First-principles data

When CsTbTeCl2 in Pnma is calculated with r²SCAN+rVV10, the density-of-states mass of the electrons is 1.22 mₑ, the density-of-states mass of the holes is 2.48 mₑ, the electrons' least distance to the next band, among the states near their edge is 0.00 eV, the electron mass in the lightest direction is 0.33 mₑ, the electron mass in the heaviest direction is 5.80 mₑ and the distance from the electrons' edge to the other spin's is 0.00 eV.